Simulation summary

Within LDA, I substituting for Te in a sheet of GeTiTe3 (1 in 24) (remark: doubtful: it includes the strain energy of another functional's geometry) is found to have a substitution energy of -1.13 eV.
Pb substituting for Ge in Ti2Ge (I4/mmm) (1 in 10) was studied in HSE06, where its substitution energy equals 1.93 eV.
Within PBEsol, a S atom occupying an O lattice site in Ca$_6$Ge$_2$O (P2$_1$/c, #14) (substitution level 1/4) is found to have a substitution energy of 2.44 eV.
Within PET-OMat-S (machine-learned potential), Ni substituting for Pt in Sr5Pt2Sn (Fmmm) (1 in 8) is found to have a substitution energy of 1.92 eV.
Within r2SCAN, a Hg atom occupying a Ga lattice site (site 4 of 6) in Ga$_3$AlN$_3$As (Pm, #6) (substitution level 1/12) (remark: doubtful) is found to have a substitution energy of 1.42 eV.
A vanadium atom occupying an Al lattice site in Heusler NbRu$_2$Al (substitution level 1/8) was studied in rMS-RPBEl (remark: doubtful: it includes the strain energy of another functional's geometry), where its substitution energy equals 1.74 eV.
Within r2SCAN+rVV10, a Cl atom occupying a S lattice site (site 3 of 4) in Sn$_5$S$_8$Se$_2$ (P$\bar{3}$m1, #164) (substitution level 1/24) (remark: doubtful) is found to have a substitution energy of -0.08 eV.
An Al atom occupying a Ge lattice site (site 2 of 2) in SnGeTe$_2$ (Pm, #6) (substitution level 1/8) was studied in r2SCAN-L (remark: doubtful: it includes the strain energy of another functional's geometry), where its substitution energy equals -0.07 eV.
Within HSE06, a C atom occupying a P lattice site in BaV$_2$P$_2$ (barium vanadium phosphide) (I4/mmm, #139) (substitution level 1/10) (remark: doubtful: it includes the strain energy of another functional's geometry) is found to have a substitution energy of 1.83 eV.
Within SOGGA, a Pt atom occupying a Cu lattice site in Y$_2$AuCuSi$_2$ (yttrium gold copper silicide) (P$\bar{6}$m2, #187) (substitution level 1/4) is found to have a substitution energy of -1.54 eV.
Within MACE-MPA-0+D3(BJ) (machine-learned potential), Zr substituting for Bi (site 2 of 2) in BiTaO4 (P-1) (1 in 4) is found to have a substitution energy of -4.51 eV.
Within PET-OMat-S (machine-learned potential), a W atom occupying a Ta lattice site (site 1 of 4) in intermetallic Ta$_5$Mo$_3$ (I4mm, #107) (substitution level 1/20) is found to have a substitution energy of 0.03 eV.